Computed values

Compound, Space group, System, Method, Result
IrAg2KCl6, R-3, 193Ir Mössbauer spectrum, r2SCAN+rVV10, iridium quadrupole splitting Δ 0.07 mm/s; electric field gradient V_zz at Ir 0.43 ×10²¹ V/m²; electric field gradient asymmetry η at the iridium nucleus 0.00
ordered In0.5Ga2.5As2, R3m, -, HSE06 + spin-orbit coupling, intrinsic Seebeck coefficient along the a axis at 900 K -4 μV/K
film of TiC(100) on SiO2(001) (P4_32_12), -, -, r2SCAN+rVV10, dipole-induced potential shift at the interface -1.72 eV
ScYGe2O7, C2, 300 K, r2SCAN meta-GGA, percent 4-phonon contribution to τ⁻¹ of heat-carrying phonons 25; tunnelling contribution as a percentage of thermal conductivity 14